Task: estimate the HSE06 result for trigonal Sc6Sn7Cl32 (#147).
Answer: calculated least direct gap 3.45 eV and calculated band gap with spin-orbit coupling 3.39 eV

Task: estimate the r2SCAN+rVV10 result for tetragonal KAg2SbS4 (#121).
Answer: magnetic moment 0.00 μB/atom

Task: estimate the HSE06 result for orthorhombic Zr2SnO5 (#29).
Answer: magnetic moment 0.00 μB/atom

Q: What does r²SCAN give for the (10-11) surface of LuF3 (P-3c1)?
A: The surface energy is 0.77 J/m2.